Formula  Space group  Theory  Result
AgSeS2O8  C2/m  r2SCAN+rVV10  bulk modulus 33 GPa
tetragonal Fe5V4Zn  P4/mmm, #123  DFT (r2SCAN)  mean Bader charge (V) 0.83 e; mean Bader charge (Fe) -0.63 e; mean Bader charge (Zn) -0.17 e